compound & symmetry & case & method & result \\
\hline
ordered Si$_{0.5}$Ge$_{0.5}$ & Pmm2 & under biaxial strain of +3% in the (001) plane, other dimensions fixed & LDA & lowest zone-center optical phonon frequency (negative if imaginary) 74.51 cm^-1 \\
ordered HgS$_{0.5}$Te$_{0.5}$ & P3m1 & under biaxial strain of +1% in the (0001) plane, other dimensions fixed & Stillinger-Weber (force field) & lowest zone-center optical phonon frequency (negative if imaginary) 45.14 cm^-1 \\
BLiZn$_{3}$ & P6/mmm & - & MACE-MPA-0 (machine-learned potential) & lowest zone-center optical phonon frequency (negative if imaginary) 32.53 cm^-1 \\
HfO$_{4}$Sn & I4$_{1}$/a & at the lattice parameters of SnGeO$_{4}$ & PBEsol & lowest zone-center optical phonon frequency (negative if imaginary) -36.07 cm^-1; mean clamped-ion dielectric constant 4.919; isotropically averaged refractive index n(λ → ∞) 2.218; birefringence n$_{∥}$ − n$_{⊥}$ relative to the optic axis -0.029 \\
Cu3Au-type Au$_{3}$Pd & - & +3% axial strain in the [001] direction & PET-OMat-S (machine-learned potential) & lowest zone-center optical phonon frequency (negative if imaginary) 80.68 cm^-1 \\
iron monoselenide & - & nanosheet, isotropic in-plane strain of +0.5% & MACE-MPA-0 (machine-learned potential) & lowest zone-center optical phonon frequency (negative if imaginary) 104.3 cm^-1 \\
ordered K$_{0.5}$Li$_{0.5}$Te & P6$_{3}$/mmc & under 1.5 GPa pressure & PBE+D4 & lowest zone-center optical phonon frequency (negative if imaginary) -44.40 cm^-1 \\
AgLiO & R3m & - & MACE-MPA-0 (machine-learned potential) & lowest zone-center optical phonon frequency (negative if imaginary) 31.98 cm^-1 \\
BaCa$_{2}$OPb & P4/mmm & under biaxial strain of +1% in the (100) plane, other dimensions fixed & SevenNet-0 (machine-learned potential) & lowest zone-center optical phonon frequency (negative if imaginary) 21.60 cm^-1 \\
magnesium titanium trioxide & Pm-3m & - & PBE+U & lowest zone-center optical phonon frequency (negative if imaginary) -235.9 cm^-1 \\
ordered SnS$_{0.2}$Te$_{0.8}$ & I4/mmm & - & PET-OMat-S (machine-learned potential) & lowest zone-center optical phonon frequency (negative if imaginary) -99.93 cm^-1 \\
CdHgTe$_{3}$Zn & P3m1 & - & PET-OMAD-S (machine-learned potential) & lowest zone-center optical phonon frequency (negative if imaginary) 20.13 cm^-1 \\
O$_{6}$Pb$_{2}$TaTi & Pmm2 & - & PET-OMat-S (machine-learned potential) & lowest zone-center optical phonon frequency (negative if imaginary) 12.82 cm^-1 \\
4H-germanium carbide & - & - & MACE-MPA-0 (machine-learned potential) & lowest zone-center optical phonon frequency (negative if imaginary) 108.5 cm^-1 \\
CuPt-ordered Ga2PAs & R3m & +1.5% biaxial strain in the (0001) plane & PET-MAD-S 1.6 (machine-learned potential) & lowest zone-center optical phonon frequency (negative if imaginary) 70.80 cm^-1 \\
ClNNi$_{2}$ & P-4m2 & - & LDA & lowest zone-center optical phonon frequency (negative if imaginary) 152.9 cm^-1 \\
NbSe2 & - & sheet, +2% biaxial strain in its plane & PET-MAD-S 1.6 (machine-learned potential) & lowest zone-center optical phonon frequency (negative if imaginary) 108.7 cm^-1 \\
I$_{4}$MgSr & R-3m & - & PBE & lowest zone-center optical phonon frequency (negative if imaginary) -132.1 cm^-1; mean clamped-ion dielectric constant 4.494; isotropically averaged refractive index n(λ → ∞) 2.120; birefringence n$_{∥}$ − n$_{⊥}$ relative to the optic axis -0.090 \\
ordered InSe$_{0.5}$S$_{0.5}$ & - & nanosheet, isotropic in-plane strain of -2% & SevenNet-0 (machine-learned potential) & lowest zone-center optical phonon frequency (negative if imaginary) 31.06 cm^-1 \\
CaF2 & Fm-3m & - & PET-OMat-S (machine-learned potential) & lowest zone-center optical phonon frequency (negative if imaginary) 234.9 cm^-1 \\
BiLiMg & P4/nmm & - & PET-OMat-S (machine-learned potential) & lowest zone-center optical phonon frequency (negative if imaginary) 38.93 cm^-1 \\
Bi$_{4}$CdTe$_{7}$ & P-3m1 & - & GFN1-xTB (tight binding) & lowest zone-center optical phonon frequency (negative if imaginary) 15.44 cm^-1 \\
MgO$_{4}$SnZn$_{2}$ & P-42m & under 8 GPa pressure & MACE-MPA-0+D3(BJ) (machine-learned potential) & lowest zone-center optical phonon frequency (negative if imaginary) 46.28 cm^-1 \\
AgGa$_{2}$Li & Fm-3m & - & vdW-DF2 & lowest zone-center optical phonon frequency (negative if imaginary) 75.38 cm^-1 \\